Calculated properties

Within DD-r²SCAN, N in an interstitial position (Nᵢ) in ordered Hf₀.₅Zr₀.₅O₂ [Pc, monoclinic] (net spin 1 μB at charge +4 and 0 μB at charge +3, in a metastable form at charge +3) (remark: one charge is never the lowest (negative U); an unsure charge correction; such values missed their lab check) is found to have an energy of the effective phonon mode at charge +4, 1D configuration coordinate for the +4/+3 transition of 35 meV, a lattice relaxation energy in charge state +3, starting from the relaxed structure of charge state +4 of 2.03 eV, a Huang–Rhys S of the final charge state +3 after a vertical transition at the geometry of charge state +4 of 45, an energy of the effective phonon mode at charge +3, 1D configuration coordinate for the +4/+3 transition of 42 meV and a PL FWHM (0 K, electron capture, initial charge +4) of 0.67 eV.
Within DD-r²SCAN, a Zn substitutional on Si (ZnSi) in zinc-blende Si₀.₅Ge₀.₅ [F4̄3m, cubic] (an ordered alloy, net spin 1 μB at charge -1 and 0 μB at charge -2) (remark: such values missed their lab check) is found to have an energy of the effective phonon mode at charge -1, 1D configuration coordinate for the -1/-2 transition of 15 meV, a lattice relaxation energy in charge state -2, starting from the relaxed structure of charge state -1 of 0.12 eV, a Huang–Rhys S of the final charge state -2 after a vertical transition at the geometry of charge state -1 of 5.5, an energy of the effective phonon mode at charge -2, 1D configuration coordinate for the -1/-2 transition of 22 meV and a PL FWHM (0 K, electron capture, initial charge -1) of 0.14 eV.
Be on Ga's site next to Zn on Ga's site in wurtzite GaN [P63mc] (net spin 1 μB at charge +1 and 0 μB at charge 0) was studied in DD-r²SCAN (remark: one charge is never the lowest (negative U); such values missed their lab check), where its energy of the effective phonon mode at charge +1, 1D configuration coordinate for the +1/0 transition equals 52 meV, its lattice relaxation energy in charge state 0, starting from the relaxed structure of charge state +1 equals 1.17 eV, its Huang–Rhys S of the final charge state 0 after a vertical transition at the geometry of charge state +1 equals 25, its energy of the effective phonon mode at charge 0, 1D configuration coordinate for the +1/0 transition equals 44 meV and its PL FWHM (0 K, electron capture, initial charge +1) equals 0.58 eV.
A P-site vacancy (VP) in gallium phosphide (net spin 1 μB at charge +2 and 0 μB at charge +1) was studied in DD-r²SCAN (remark: one charge is never the lowest (negative U); such values missed their lab check), where its energy of the effective phonon mode at charge +2, 1D configuration coordinate for the +2/+1 transition equals 10 meV, its lattice relaxation energy in charge state +1, starting from the relaxed structure of charge state +2 equals 0.55 eV, its Huang–Rhys S of the final charge state +1 after a vertical transition at the geometry of charge state +2 equals 48, its energy of the effective phonon mode at charge +1, 1D configuration coordinate for the +2/+1 transition equals 11 meV and its PL FWHM (0 K, electron capture, initial charge +2) equals 0.16 eV.
An Al substitutional on Si (AlSi) in tetragonal zirconium silicate [I4₁/amd, tetragonal] (net spin 1 μB at charge 0 and 0 μB at charge -1) was studied in DFT-r2SCAN (remark: the same atoms are lower as another defect; such values missed their lab check), where its energy of the effective phonon mode at charge 0, 1D configuration coordinate for the 0/-1 transition equals 31 meV, its lattice relaxation energy in charge state -1, starting from the relaxed structure of charge state 0 equals 0.40 eV, its Huang–Rhys S of the final charge state -1 after a vertical transition at the geometry of charge state 0 equals 5.5, its energy of the effective phonon mode at charge -1, 1D configuration coordinate for the 0/-1 transition equals 42 meV and its PL FWHM (0 K, electron capture, initial charge 0) equals 0.43 eV.
Within DFT-r2SCAN, Al on Zn's site next to a vacancy of Zn in InGaZnO4 [P2/m] (with its cations ordered, net spin 1 μB at charge 0 and 0 μB at charge -1) (remark: one charge is never the lowest (negative U); such values missed their lab check) is found to have an energy of the effective phonon mode at charge 0, 1D configuration coordinate for the 0/-1 transition of 22 meV, a lattice relaxation energy in charge state -1, starting from the relaxed structure of charge state 0 of 0.42 eV, a Huang–Rhys S of the final charge state -1 after a vertical transition at the geometry of charge state 0 of 8.5, an energy of the effective phonon mode at charge -1, 1D configuration coordinate for the 0/-1 transition of 32 meV and a PL FWHM (0 K, electron capture, initial charge 0) of 0.38 eV.
Within DD-r²SCAN, a Na substitutional on In (NaIn) in indium phosphide (net spin 0 μB at charge 0 and 1 μB at charge -1) (remark: the spin is unsure; one vibration describes it poorly; such values missed their lab check) is found to have an energy of the effective phonon mode at charge 0, 1D configuration coordinate for the 0/-1 transition of 30 meV and an energy of the effective phonon mode at charge -1, 1D configuration coordinate for the 0/-1 transition of 24 meV.
The Al–Al complex (AlHf–AlHf) in monoclinic hafnium oxide (net spin 2 μB at charge +2 and 1 μB at charge +1) was studied in HISS (remark: the same atoms are lower as another defect; such values missed their lab check), where its energy of the effective phonon mode at charge +2, 1D configuration coordinate for the +2/+1 transition equals 33 meV, its lattice relaxation energy in charge state +1, starting from the relaxed structure of charge state +2 equals 1.66 eV, its Huang–Rhys S of the final charge state +1 after a vertical transition at the geometry of charge state +2 equals 46, its energy of the effective phonon mode at charge +1, 1D configuration coordinate for the +2/+1 transition equals 32 meV and its PL FWHM (0 K, electron capture, initial charge +2) equals 0.57 eV.